We ran HSE06 on InAlGa2Sb4 (Pmm2) (remark: doubtful: it includes the strain energy of another functional's geometry) and found that its mixing energy relative to InGa3Sb4 and InAl3Sb4 in the Pmm2 structure is 3.016 meV atom⁻¹.